Calculated properties

crystal & symmetry & system & functional & remark & result & expt. \\
\hline
PbCdTe₂ (lead cadmium telluride) & R3̄m & - & DFT-PBEsol & - & average volume per atom 30.1 Å3/atom & - \\
niobium tin carbide MAX phase & - & - & PET-OMat-S (machine-learned potential) & - & modulus of rigidity (Hill average) 84.05 GPa; Young's modulus E in the Hill approximation 213.9 GPa; elastic constant C11 260.3 GPa; elastic constant C12 84.99 GPa; elastic constant C13 118.8 GPa; elastic constant C33 245.7 GPa & Young's modulus 216 GPa (211 MAX phase) \\
Li2PdO2 & Immm & -1.5% uniaxial strain along [010] & GW (G0W0 from PBEsol) & - & calculated minimum direct band gap 3.414 eV & - \\
CsSc₃Au₂Te₆ (cesium scandium gold telluride) & C2/m & - & DFT (LDA) & - & a 17.29 Å; unit cell dimension b 4.146 Å; length of lattice vector c 10.33 Å; mass per unit volume 6.855 g cm⁻³; mean nearest-neighbour (NN) spacing 2.855 Å; β angle of the conventional unit cell 110.9 ° & - \\
Ni₃Cu₄ intermetallic & C2/m & +0.5% [010] uniaxial strain & DFT-PBEsol & - & d_max from Ni to its first coordination shell 2.508 Å; mean transverse strain ε_trans -0.165 % & - \\
MnHfSi & Cmcm & - & MACE-MPA-0 (machine-learned potential) & - & incompressibility 144 GPa & - \\
PtZn intermetallic & P6₃/mmc & fixed PtSn cell & DFT-PBE & - & calculated Eg 0.00 eV & - \\
HfTiTa₂Si₈ (hafnium titanium tantalum silicide) & Pm & - & DFT-PBE & - & density of states N(E) averaged over approximately EF ± 0.4 eV 0.420 states/eV per atom & - \\
ScMg₂TaO₆ (scandium magnesium tantalum oxide) & Fm3̄m & - & DFT (LDA) & - & formation energy -2.82 eV atom⁻¹ & - \\
Ir₂Cu intermetallic & I4/mmm & - & MACE-MPA-0 (machine-learned potential) & - & modulus of rigidity (Hill average) 117.0 GPa; Young's modulus E in the Hill approximation 302.8 GPa; elastic constant C11 510.4 GPa; elastic constant C12 128.3 GPa; elastic constant C13 187.5 GPa; elastic constant C33 263.9 GPa & - \\
HfNbW2Mo2 & Imm2 & - & PET-MAD-S 1.6 (machine-learned potential) & - & lowest zone-center optical phonon frequency (negative if imaginary) 124.2 1/cm & - \\
HfMg intermetallic & Cmcm & - & PET-OMAD-S (machine-learned potential) & without LO-TO splitting & maximum zone-center phonon frequency (no LO-TO splitting) 309 1/cm & - \\
MoReS₂Se₂ & P3m1 & - & PET-OMat-S (machine-learned potential) & doubtful: it includes the strain energy of another functional's geometry & formation energy -0.47 eV atom⁻¹ & - \\
CsBe2BO3F2 & R32 & - & GLLB-SC & - & conduction-band effective mass 0.55 m0 & - \\
TiPtSe₂Te₂ & P3̄m1 & - & DFT-HSE06 & - & calculated Eg 0.00 eV & - \\
BiGaTa₂Se₈ (bismuth gallium tantalum selenide) & P2 & - & PBE+D3(BJ) & - & average volume per atom 24.6 Å3/atom & - \\